First-principles data

Y2ZnGa3 in P3m1 was studied in WC, where its density of states within about 0.2 eV of the Fermi level equals 0.503 states/eV per atom. a Nb2RhCo2(100) slab in P4/mbm (6.7 Å film) was studied in r²SCAN (remark: doubtful), where its density of states within about 0.2 eV of the Fermi level equals 1.050 states/eV per atom. Within v2-sregTM, the (101) surface of Ti4Ru5Ge in P4/mmm (11.9 Å film) is found to have a density of states within about 0.2 eV of the Fermi level of 0.442 states/eV per atom. a SrMg3Cu(110) slab in P21/m (8.1 Å film) was studied in TASK, where its density of states within about 0.2 eV of the Fermi level equals 0.512 states/eV per atom. Within PBEsol, a (100) film of HfRhSi (about 13 Å thick) is found to have a density of states within about 0.2 eV of the Fermi level of 0.667 states/eV per atom. Within HSE06, Hf3Zr2N4 in C2/m is found to have a density of states within about 0.2 eV of the Fermi level of 0.286 states/eV per atom. CaAg3In in I4mm was studied in rev-vdW-DF2, where its density of states within about 0.2 eV of the Fermi level equals 0.421 states/eV per atom. The (001) surface of Au3Sn2Ge2 in C2/m (12.5 Å film) was studied in HSE06, where its density of states within about 0.2 eV of the Fermi level equals 0.376 states/eV per atom. Within BEEF-vdW, a (101) thin film of BaCo2N2 (about 8 Å thick (on the ordered crystal's own axes), with Fe for the outermost Co) (remark: doubtful) is found to have a density of states within about 0.2 eV of the Fermi level of 0.538 states/eV per atom, a spin polarisation near the Fermi level of -32.89 % and a largest spin moment on one atom of 1.376 μB. Within HSEsol+SOC, Zn2InSb2 in P-3m1 is found to have a density of states within about 0.2 eV of the Fermi level of 0.290 states/eV per atom. LaY4Au5 in P4/mmm was studied in HSE06, where its density of states within about 0.2 eV of the Fermi level equals 0.513 states/eV per atom. The (010) surface of HfZr3N2 in Amm2 (11.4 Å film) was studied in HSEsol, where its density of states within about 0.2 eV of the Fermi level equals 0.434 states/eV per atom.